We ran DFT (PBE) on α-quartz SiO2 (space group P3221) (at 4 GPa) and found that its electron band mass is 0.48 m_e. Measurements on SiO2 (amorphous) find an electron mass of 0.5 m_e (film, tunnelling effective mass, thermally grown thin oxide, Fowler-Nordheim tunnelling). We ran DFT (PBEsol) on GeSi₃O₈ (space group C2/m) (+1.6% biaxial strain parallel to (001)) and found that its electron band mass is 0.40 m_e. We ran DFT-LDA on AlB₃As₄ (space group P4̄3m) ((001) biaxial strain, ε∥ = -4.5%, ε⊥ = 0) and found that its electron band mass is 0.31 m_e. When TaCuO₃ (space group R3̄c) is calculated with DFT (PBE), the electron band mass is 0.58 m_e. We ran rVV10 on PbSnBr4 (space group P4/nmm) and found that its electron band mass is 0.31 m_e. When a sheet of ScFeCl6 (+2% biaxial strain in its plane) is calculated with PW91 (remark: doubtful), the electron band mass is 4.20 m_e. We ran DFT (PBEsol) on ZrCaO₂Se (space group P4/mmm) and found that its electron band mass is 0.43 m_e. We ran DFT (PBEsol) on Si₃Ge₃N₈ (space group Pm) (-0.75% biaxial strain parallel to (001)) and found that its electron band mass is 0.38 m_e. We ran DFT (PBEsol) on germanium nitride (Ge₃N₄) (space group I4̄3d) (-0.75% biaxial strain parallel to (111)) and found that its electron band mass is 0.22 m_e. When Ge₆SeTe₅ (space group Cm) is calculated with WC, the electron band mass is 0.25 m_e. When SnTiSr₂O₆ (space group Fm3̄m) (-2% biaxial strain parallel to (001)) is calculated with DFT (PBEsol), the electron band mass is 2.22 m_e. When strontium hafnium sulfide (SrHfS₃) (space group Pm3̄m) is calculated with DFT (PBE), the electron band mass is 0.23 m_e. We ran DFT (r2SCAN) on Zn₄Cd₂S₃Te₃ (space group Cm) (+2% biaxial strain parallel to (001)) and found that its electron band mass is 0.14 m_e. When rock-salt rubidium hydride (space group Fm3̄m) (-2% biaxial strain parallel to (001)) is calculated with DFT (PBEsol), the electron band mass is 0.45 m_e. When LiNaTe (space group P4/nmm) is calculated with DFT (PBEsol), the electron band mass is 0.20 m_e. When a sheet of PtHfSSe₃ is calculated with GLLB-SC, the electron band mass is 0.45 m_e. When rutile germania (-3% biaxial strain parallel to (001)) is calculated with DFT (PBE), the electron band mass is 0.22 m_e. When MoWS₂Te₂ (space group Cm) is calculated with r²SCAN+D3(BJ), the electron band mass is 0.56 m_e. When CdPbSSe (space group P6₃mc) is calculated with rev-vdW-DF2, the electron band mass is 0.29 m_e. We ran DFT (PBE) on YAl3B2N6 (space group P3m1) (on the lattice of InAl3B2N6) and found that its electron band mass is 1.51 m_e. When ZnPbO₂ (space group P4/nmm) (+2% biaxial strain parallel to (001)) is calculated with DFT (PBEsol) (remark: doubtful: the gap is so narrow that the bands may be inverted), the electron band mass is 0.24 m_e. When a sheet of Mo₂W₂S₇Se (biaxially strained in plane by +1%) is calculated with DFT (PBEsol), the electron band mass is 0.37 m_e. We ran DFT (PBEsol) on InAlN2 (space group P3m1) and found that its electron band mass is 0.13 m_e. When Al₃Sc₄N₇ (space group C2/m) is calculated with DFT (r2SCAN), the electron band mass is 0.38 m_e.